{"formula": "PbCdSnTe3", "sg": "P3m1", "case": "+3.6% biaxial strain in the (0001) plane", "xc": "vdW-DF3-opt2", "V/N [Å3/atom]": 32.2}